DFT results

Crystal & Symmetry & System & Functional & Bulk modulus [GPa] \\
\hline
InPd6Y & P4/mmm, No. 123 & - & PBE & 132 \\
RuGdSi & P4/nmm, No. 129 & - & r2SCAN & 100 \\
Co3Re5H & P3m1, No. 156 & - & r2SCAN & 302 \\
ReGaBeO6 & P21, No. 4 & - & r2SCAN+rVV10 & 32 \\
Lu3Ta2N6 & I4/mmm & - & r2SCAN & 203 \\
YTiSi & P4/nmm & - & r2SCAN & 93 \\
PdPt4Ga3 & Cmmm & - & PBE & 184 \\
OsTeSe & Pca21, No. 29 & - & r2SCAN & 151 \\
ordoñezite (ZnSb2O6) & - & - & r2SCAN & 197 \\
Au5Eu & P6/mmm, No. 191 & - & r2SCAN & 109 \\
ZrTa2CoB6 & Amm2 & - & r2SCAN & 269 \\
RuSc3C4 & Immm, No. 71 & - & r2SCAN & 193 \\
Na4SiSe4 & I-42m, No. 121 & - & r2SCAN & 22 \\
Pd2CuSn & P4/mmm & - & r2SCAN & 157 \\
NbTaCN & R3m, No. 160 & no spin & r2SCAN & 319 \\
AuRbBr4 & P21/c, No. 14 & - & r2SCAN+rVV10 & 14 \\